First-principles data

r2SCAN+rVV10 gives a single Cu adatom at a close-packed step, with Bi in every second site of its edge, of Cu(100) (remark: the adatom is metastable, as it's lower once it enters or rearranges the surface; the added element's arrangement is assumed) a nearest-neighbour distance to Cu at the foot of the step of 2.38 angstrom, a net Bader charge at the bottom of the step of 0.01 e and an absolute Hirshfeld spin moment at the foot of the step of 0.00 μ_B.